Q: What does r²SCAN give for orthorhombic BCo in Pnma (under an applied pressure of 5 GPa)?
A: The longest B–neighbour distance in the first coordination sphere is 2.117 Å and the volume change is -1.465 %.